Computed values

[r2SCAN+SOC] RbZnAuS₂ (space group Cmme) (remark: doubtful): mh* (harmonic average over directions) = 0.408 m0
[LDA] ReSeTe (space group P3m1), on the lattice of CrSeTe: mean density of states in a window of roughly ±0.2 eV centred on EF = 0.956 states/eV per atom, mean Fermi velocity ⟨vF⟩ = 2.272 10⁵ m/s, spin polarization near EF = 60.62 %, largest on-site spin moment = 0.819 μB
[r2SCAN] SnPbGe₃Si₃ (space group Pm), -1.6% biaxial strain in the (001) plane: lowest zone-center optical phonon frequency (negative if imaginary) = 39.87 1/cm
[optB88-vdW] CsRb₂Ir₃S₆ (space group Cm) (remark: doubtful: it includes the strain energy of another functional's geometry): ΔEf = -0.8 eV atom⁻¹
[HSE06] LaNiMnGe₂ (space group F222): mean density of states in a window of roughly ±0.4 eV centred on EF = 0.268 states/eV per atom, spin polarization near EF = 7.68 %, largest on-site spin moment = 4.148 μB
[DD-RSH-CAM] POF (space group P21): calculated min. direct gap = 7.602 eV
[r2SCAN+D3(BJ)] NbOClBr₂ (space group C2), -2.4% uniaxial strain along [100], other dimensions held: lowest zone-center optical phonon frequency (negative if imaginary) = 41.88 1/cm
[PET-OMat-S (machine-learned potential)] YLaAl₄ (space group F-43m) (remark: without LO-TO splitting): highest phonon wavenumber at q = 0 (without LO–TO splitting) = 347 1/cm
[rVV10] YHAt₂ (space group P6₃/mmc): incompressibility = 29 GPa
[PBEsol] TaRu2Ag (space group I-4m2): ΔEf = 0.2 eV atom⁻¹
[LDA] PbSnTe₂ (space group R3m), -1.2% uniaxial strain along [1-100]: lowest zone-center optical phonon frequency (negative if imaginary) = 49.93 1/cm
[HSE06] Y₂ScInN₄ (space group P4/mmm): ΔEf = -1.4 eV atom⁻¹
[PET-OMAD-S (machine-learned potential)] ZrPd₂Al (space group Immm): average volume per atom = 16 Å^3/atom
[PBEsol] TaTiC2 (space group P4/mmm): average volume per atom = 10 Å^3/atom
[PBEsol] Al₂GaSb₃ (space group R3): average volume per atom = 29 Å^3/atom
[HSE06] Hg₂Cu₃S₃Te₂ (space group R3m): mean density of states in a window of roughly ±0.2 eV centred on EF = 0.465 states/eV per atom